Computed values

Formula; Symmetry; Functional; Remark; Mixing enthalpy with respect to Pm Ni3AgCu2Sn2 and Pm Ni3AgCo2Sn2 [meV atom⁻¹]
Ni3AgCoCuSn2; Pm; DFT-r2SCAN; doubtful; 24.58